DFT results

La2Ir2Ni [Immm] was studied in DFT (r2SCAN), where its a equals 4.278 Å, its b equals 5.674 Å, its unit-cell parameter c equals 8.652 Å, its crystal density equals 11.40 g/cc, its mean NN distance equals 2.714 Å and its d_min(Ni–first shell) equals 2.541 Å.
Within DFT-PBEsol, Ag2CdSnS4 [Pm, #6] (uniaxial ε_[100] = +4.5%, ε_⊥ = 0) is found to have a frequency of the lowest Γ-point optical mode (negative values denote imaginary frequencies) of 33.26 cm⁻¹.
Ti3TaN [Pm-3m, #221] was studied in DFT-PBEsol, where its frequency of the lowest Γ-point optical mode (negative values denote imaginary frequencies) equals 185.6 cm⁻¹, its electron-phonon coupling parameter equals 0.313 and its mean free path of electrons at 300 K equals 6.667 nm.
Within vdW-DF2, SrGa2O4 [P21] is found to have a calculated minimum direct energy gap of 2.547 eV.